With r2SCAN, we obtain for Y2Co3Si6 (P-3m1) an E_form of -0.7 eV atom⁻¹.
With derived from HSE06, and from the study of doping limits (r²SCAN+rVV10, against HSE06's band edges), we obtain for MgZnGa2Al2Te2Se6 (Cmm2) a Fermi energy range ΔE_F between the two doping limits of 0.61 eV.
Calculations on a Zn4Sb2Te3(001) slab (P-4m2) with r²SCAN+rVV10 yield a surface energy of 0.5 J m⁻².
With the study of a defect (r²SCAN, against HSE06's band edges), we obtain for the Cu_i defect in Sc4Hf3O12 (P-1) a ΔH_f of the defect at E_F = E_VBM + E_g/2 in its most favorable growth limit of 2.79 eV and an interstitial incorporation energy of copper from its elemental phase, with the Fermi level at the centre of the band gap of 2.79 eV.
With r2SCAN, we obtain for Ni3Cd2Al2 (I4/mmm) a cell volume per atom of 14 Å³ per atom.
With vdW-DF3-opt2, we obtain for Si15AsSe16S16 (P1) an E_form of -0.5 eV atom⁻¹.
Calculations on CsLiO (P4/nmm) with rev-vdW-DF2 yield an E_form of -1.5 eV atom⁻¹.
With HSE06, we obtain for CsCaAlTe3 (Cmcm) a calculated bandgap energy of 2.0 eV.